DFT results

HSE06 run on a-SiO₂ on (2̄01)-oriented β-Ga₂O₃, O atom (bonded to 1 Si at 1.59 Å and 1 Ga at 1.81 Å with an angle of 137°; 3.1 Å from the defect's centre; 1.1 Å into the amorphous SiO2 from the interface) at interstitial H (charge -1; 1.1 Å into the β-Ga2O3 from the interface) in a stack (remark: one small model of the interface; includes a wider rearrangement of the stack; a lower structure may be missing) finished: O IAO charge (ground state) = -0.87 e
r2SCAN with semicore states run on amorphous In-Ga-Zn oxide (In:Ga:Zn = 5:1:6), O atom (bonded to 1 In, 1 Ga and 2 Zn at 1.88 to 2.23 Å), defect-free, quenched sample 5 (remark: such values missed their lab check; a learned potential made the glass) finished: C_Q(¹⁷O) = 1.78 MHz
r2SCAN molecular dynamics run on Si2N2O, recoiling O atom, sinoite structure, axes c < b < a, bonded to 2 Si, 200-atom cell at 0 K, kicked about 3° off the line of one of its bonds, towards that neighbour, 3° from pointing at a bonded neighbour, 84° from the c axis, on a line that passes 0.1 Å from the Si atom 1.6 Å ahead (remark: the pseudopotentials are a few % off in the closest collision) finished: highest kinetic energy reached by any atom except the primary knock-on atom after a recoil of 46.9 eV = 35.3 eV, highest kinetic energy reached by any atom except the primary knock-on atom after a recoil of 51.4 eV = 39.1 eV
harmonic transition-state theory on r2SCAN+rVV10//rev-vdW-DF2 run on Ti(CH₃)Cl₃* → Ti(CH₃)Cl₂* + Cl* on Si-terminated C54-TiSi₂(111) with 17.6 Ti/nm² preadsorbed, 1.36 nm² surface supercell (remark: the same calculation in rev-vdW-DF2 missed its lab check on clean surfaces' barriers; the program warned about an electronic state; may be too fast, as any rise to the separated fragments isn't counted) finished: log10 of the reaction probability per gas-surface collision at 300 °C = 0.0